Simulation summary

Crystal & Space group & Case & Functional & Density of states within about 0.4 eV of the Fermi level [states/eV per atom] \\
\hline
ZrTi$_6$Sb$_6$ & P6/mmm & Mg dopant on a Ti site (Mg$_\text{Ti}$), 1 in 12 & BEEF-vdW & 0.600 \\
IrPd3 & I4/mmm & neutral Ir vacancy, 32-atom cell & DFT-r2SCAN & 1.372 \\